wurtzite gallium mononitride (space group #186), Mo incorporated on the Ga sublattice, charge +2, spin 1/2, about Cs symmetry, nucleus: Ga with 4 N at 1.92 to 2.03 Å, 3.27 Å from the atom with the most spin by PBEsol on HSE06 geometries => ⁶⁹Ga quadrupole coupling constant 30.9 MHz, spin-up minus spin-down electron count in the atom's Voronoi cell 0.003 electrons
monoclinic gallium sesquioxide, Ti incorporated on the Ga sublattice adjacent to Ge incorporated on the Ga sublattice, charge +1, spin 1/2, on the Ga site with 4 O at a mean 1.84 Å and the Ga site with 6 O at a mean 2.00 Å, about C1 symmetry, nucleus: Ga with 6 O at 1.93 to 2.07 Å, 3.05 Å from the atom with the most spin by DFT-HSE06 => ⁶⁹Ga quadrupole coupling constant 7.45 MHz, asymmetry parameter η 0.74, spin-up minus spin-down electron count in the atom's Voronoi cell 0.007 electrons, integrated s spin density inside the atomic PAW sphere 0.006 electrons, PAW-sphere p spin population of the atom 0.002 electrons, d-orbital spin population in the atom's PAW sphere 0.001 electrons